HfCoNiSi2 [I-4m2]; SevenNet-l3i5 (machine-learned potential); c44: 62.38 GPa; Poisson's ratio (Hill): 0.380; vL (polycrystal): 5.576 km s⁻¹; aggregate shear-wave velocity VS: 2.455 km s⁻¹; Debye temperature ΘD from the average sound velocity: 346.6 K
Mg3SSe2 [P3m1], (11-20) surface, 8.3 Å thick layer; LDA; electron affinity χ: 3.6 eV
AuIn2Sb2 [P-1], neutral Au-on-In antisite, 30-atom cell; GGA-PBEsol; density of states within about 0.4 eV of the Fermi energy: 0.391 states/eV per atom
LiBaBi [P-6m2], (11-20) surface, 12.1 Å thick layer; GGA-PBEsol; specific surface energy: 0.7 J/m²
ScAlN2, slab model of the (110) surface, around 8 Å thick, {100} surface in the parent cubic setting, substitutional Y on the outermost Sc sites; LDA; computed band gap: 0.2 eV
InGa5P6 [P1]; GGA-PBE; computed widest band gap in the vicinity of the Fermi level: 1.046 eV; computed E_LUMO − E_HOMO: 1.046 eV
Mg2STe [Pmn21]; WC (remark: doubtful: it includes the strain energy of another functional's geometry); ΔEf: -1.1 eV per atom
B2 HfRu [Pm-3m], (110) surface, 6.8 Å thick layer; GGA-PBEsol; density of states within about 0.2 eV of the Fermi energy: 0.641 states/eV per atom
vanadium disilicide (VSi2) [P3112], Zn_Si defect, substitution level 1/18; LDA (remark: doubtful: it includes the strain energy of another functional's geometry); substitution energy: 1.1 eV
Pb5SSe2Te2 [R3m], (010) surface, 4.4 Å thick layer; LDA (remark: doubtful: it includes the strain energy of another functional's geometry); specific surface energy: 0.3 J/m²
YAu4Ag [F-43m], neutral Ag_Y defect, 24 atoms/cell; GGA-PBEsol; density of states within about 0.4 eV of the Fermi energy: 0.415 states/eV per atom
ZrTiS3Se [P3m1], Hf_Zr defect, substitution level 1/4; rev-vdW-DF2; substitution energy: -0.1 eV
MoAl5 [P6322], Ga_Al defect (site 2 of 3), substitution level 1/30; r²SCAN; substitution energy: 0.5 eV
HfVSe4 [P21/c]; GGA-PBEsol; net spin moment: 0.2 Bohr magnetons per atom
WGeSi, slab model of the (100) surface, about 8 Å thick, with tin in place of the outermost germanium; GGA-PBE; work function Φ: 4.6 eV
RbC2N3 [Pbcm], neutral N interstitial, 24-atom cell; GGA-PBEsol; maximum host-atom displacement: 0.756 angstrom